According to HSE, AgGaLa2 (space group Fm-3m) has a volume of 28.0 Å³/atom.
According to GGA-PBEsol, Co7Fe (space group Fm-3m) (under biaxial strain of -2% in the (001) plane) has a density of 9.433 g/cm³, a mean distance to the nearest neighbour of 2.408 Å, a shortest distance from Fe to its first shell of neighbours of 2.408 Å, a longest distance from Fe to its first shell of neighbours of 2.461 Å and a strain normal to the (001) plane of 2.326 %.